Calculated properties

PBEsol predicts that Ag$_2$AlBTe$_2$Se$_2$ [C2, no. 5] has a polycrystalline shear modulus in the Voigt-Reuss-Hill approximation of 9.28 GPa, an E$_{VRH}$ of 26.50 GPa, a frequency of the highest optical mode at Γ in the computed cell of 524.6 cm^-1, a mixing energy relative to Ag$_2$AlBSe$_4$ and Ag$_2$AlBTe$_4$ in the I-4 structure of 13.18 meV/atom, a Hill-averaged Poisson ratio of 0.428 and an isotropic aggregate V$_P$ of 3.564 km/s.
MACE-MPA-0 (machine-learned potential) gives MoNbRuCu [P2/m, no. 10] a polycrystalline shear modulus in the Voigt-Reuss-Hill approximation of 60.16 GPa, an E$_{VRH}$ of 165.8 GPa, a Hill-averaged Poisson ratio of 0.378, an isotropic aggregate V$_P$ of 5.596 km/s, an isotropic aggregate V$_S$ of 2.479 km/s and a θ$_D$ from elastic constants of 337.8 K.
PET-OMat-S (machine-learned potential) predicts that ordered In$_{0.2}$Ga$_{0.8}$As [Imm2, no. 44] has a polycrystalline shear modulus in the Voigt-Reuss-Hill approximation of 33.33 GPa, an E$_{VRH}$ of 83.66 GPa, a Hill-averaged Poisson ratio of 0.255, a H$_V$ (empirical estimate) of 5.032 GPa, an isotropic aggregate V$_P$ of 4.451 km/s and an isotropic aggregate V$_S$ of 2.551 km/s.
PBEsol predicts that stannite Cu$_2$ZnSnSe$_4$ has a polycrystalline shear modulus in the Voigt-Reuss-Hill approximation of 24.98 GPa, an E$_{VRH}$ of 66.55 GPa, a stiffness matrix element C11 of 85.76 GPa, a stiffness matrix element C12 of 55.82 GPa, a stiffness matrix element C13 of 55.85 GPa and a stiffness matrix element C33 of 87.14 GPa.
HSE06 gives TiTaWAl [F-43m, no. 216] a polycrystalline shear modulus in the Voigt-Reuss-Hill approximation of 79.05 GPa, an E$_{VRH}$ of 208.9 GPa, a stiffness matrix element C11 of 257.2 GPa, a stiffness matrix element C12 of 163.7 GPa, a stiffness matrix element C44 of 112.4 GPa and a Hill-averaged Poisson ratio of 0.321.
MACE-MPA-0+D3(BJ) (machine-learned potential) gives SrZn2TeO6 [R-3] a polycrystalline shear modulus in the Voigt-Reuss-Hill approximation of 42.05 GPa, an E$_{VRH}$ of 111.0 GPa, a stiffness matrix element C11 of 207.3 GPa, a stiffness matrix element C12 of 100.1 GPa, a stiffness matrix element C13 of 55.78 GPa and a stiffness matrix element C33 of 130.2 GPa.
PBEsol gives ordered Cd$_{0.2}$Zn$_{0.8}$Se$_{0.2}$Te$_{0.8}$ [Imm2, no. 44] a polycrystalline shear modulus in the Voigt-Reuss-Hill approximation of 22.28 GPa, an E$_{VRH}$ of 58.30 GPa, a Hill-averaged Poisson ratio of 0.308, an isotropic aggregate V$_P$ of 3.742 km/s and an isotropic aggregate V$_S$ of 1.971 km/s.
MACE-MPA-0 (machine-learned potential) gives Zr$_2$ZnIn [I4/mmm, no. 139] a polycrystalline shear modulus in the Voigt-Reuss-Hill approximation of 41.35 GPa, an E$_{VRH}$ of 107.5 GPa, a stiffness matrix element C11 of 119.9 GPa, a stiffness matrix element C12 of 66.16 GPa, a stiffness matrix element C13 of 76.73 GPa and a stiffness matrix element C33 of 133.4 GPa.
HSE06 predicts that YScCSe [P-6m2, no. 187] has a polycrystalline shear modulus in the Voigt-Reuss-Hill approximation of 77.14 GPa, an E$_{VRH}$ of 188.8 GPa, a stiffness matrix element C11 of 211.0 GPa, a stiffness matrix element C12 of 70.42 GPa, a stiffness matrix element C13 of 55.53 GPa and a stiffness matrix element C33 of 238.8 GPa.
PBEsol gives TaRhNi [P6$_3$/mmc, no. 194] a polycrystalline shear modulus in the Voigt-Reuss-Hill approximation of 89.78 GPa, an E$_{VRH}$ of 241.9 GPa, a stiffness matrix element C11 of 417.1 GPa, a stiffness matrix element C12 of 257.6 GPa, a stiffness matrix element C13 of 131.1 GPa and a stiffness matrix element C33 of 503.7 GPa.
In the lab, PbS (Fm-3m) shows a shear modulus of 34.3 GPa (treated as isotropic solid), a Young's modulus of 68.95 GPa (polycrystal, resonant ultrasound spectroscopy), a C11 of 127 GPa (galena, single crystal, 298 K), a C12 of 29.8 GPa (galena, single crystal, 298 K), a C44 of 24.8 GPa (galena, single crystal, 298 K) and a Poisson's ratio of 0.28 (rock salt, ultrasonic sound velocity). PET-OMAD-S (machine-learned potential) predicts that B1 PbS has a polycrystalline shear modulus in the Voigt-Reuss-Hill approximation of 25.23 GPa, an E$_{VRH}$ of 65.36 GPa, a stiffness matrix element C11 of 136.2 GPa, a stiffness matrix element C12 of 11.69 GPa, a stiffness matrix element C44 of 12.34 GPa and a Hill-averaged Poisson ratio of 0.295.
PET-OMAD-S (machine-learned potential) predicts that ordered Ga$_{0.2}$Sc$_{0.6}$In$_{0.2}$N [Imm2, no. 44] has a polycrystalline shear modulus in the Voigt-Reuss-Hill approximation of 109.4 GPa, an E$_{VRH}$ of 277.0 GPa, a Hill-averaged Poisson ratio of 0.267, an isotropic aggregate V$_P$ of 7.688 km/s, an isotropic aggregate V$_S$ of 4.337 km/s and a θ$_D$ from elastic constants of 643.5 K.